We ran r2SCAN meta-GGA on an O atom (bonded to 2 Ga and 1 Zn at 1.82 to 1.92 Å) in am-InGaZnO4 (non-defective cell, melt-quench realization 8) (remark: such values missed their lab check; a learned potential made the glass) and found that its nuclear quadrupole coupling constant C_Q of ¹⁷O is 4.86 MHz and its ηQ is 0.17. When an O atom (bonded to 2 In and 1 Ga; to 2 In and 2 Ga without the defect; 3.48 Å from the defect) at interstitial H (charge +1; as a hydroxyl; nearest metals In at 2.7 Å, In at 2.7 Å, In at 2.8 Å, In at 3.2 Å and Ga at 3.4 Å) in amorphous indium gallium zinc oxide with an atomic ratio of In:Ga:Zn = 2:1:1 is calculated with r2SCAN meta-GGA (remark: such values missed their lab check; a learned potential made the glass; the sign means little, as η is near 1), the nuclear quadrupole coupling constant C_Q of ¹⁷O is -3.94 MHz and the ηQ is 1.